First-principles data

PBE gives tetragonal TaAs2 (No. 139) a lattice constant a of 3.438 angstrom, a cell length c of 8.609 angstrom, a D_calc of 10.80 g/cm^3, a mean nearest-neighbour distance of 2.783 angstrom and an average nearest-neighbor distance around As (CN = 10) of 2.838 angstrom. Experimentally, TaAs2 (NbAs2 type, C2/m) has a density of 10.34 g/cm³ (X-ray density, X-ray diffraction).

r²SCAN gives orthorhombic YTaSi2 (No. 26) a lattice constant a of 3.805 angstrom, a unit-cell edge length b of 5.345 angstrom, a cell length c of 7.003 angstrom, a D_calc of 7.601 g/cm^3, a mean nearest-neighbour distance of 2.579 angstrom and an average nearest-neighbor distance around Si (CN = 2) of 2.426 angstrom.

rev-vdW-DF2 predicts that a 2D sheet of WTe2 (bilayer, 0° twist, Te atop Te) has a lattice constant a of 3.535 angstrom, a mean nearest-neighbour distance of 2.733 angstrom, a geometric thickness (center to center of the outermost atoms) of 11.50 angstrom and a distance between the centres of the two layers of 7.863 angstrom.

PBE+D3(BJ) predicts that a sheet of SnS2 (two layers, parallel, S over Sn) has a lattice constant a of 3.659 angstrom, a mean nearest-neighbour distance of 2.579 angstrom, a geometric thickness (center to center of the outermost atoms) of 8.904 angstrom and a distance between the centres of the two layers of 5.942 angstrom.

rev-vdW-DF2 predicts that a 2D sheet of C (bilayer, 0° twist, C atop C) has a lattice constant a of 2.465 angstrom, a mean nearest-neighbour distance of 1.423 angstrom, a geometric thickness (center to center of the outermost atoms) of 3.578 angstrom and a distance between the centres of the two layers of 3.578 angstrom.

LDA predicts that trigonal CdNiO2 (No. 156) has a lattice constant a of 3.255 angstrom, a cell length c of 5.521 angstrom, a D_calc of 6.659 g/cm^3, a mean nearest-neighbour distance of 1.950 angstrom and an average nearest-neighbor distance around Ni (CN = 4) of 1.917 angstrom.

rev-vdW-DF2 gives a 2D sheet of GeSb2S4 (180°-twisted bilayer, S-on-Ge stacking) a lattice constant a of 3.848 angstrom, a mean nearest-neighbour distance of 2.657 angstrom, a geometric thickness (center to center of the outermost atoms) of 22.86 angstrom and a distance between the centres of the two layers of 12.83 angstrom.

PBE+D3(BJ) gives trigonal HfSSe (No. 156) a lattice constant a of 3.655 angstrom, a cell length c of 5.926 angstrom, a D_calc of 7.012 g/cm^3, a mean nearest-neighbour distance of 2.579 angstrom and an average nearest-neighbor distance around Se (CN = 3) of 2.668 angstrom.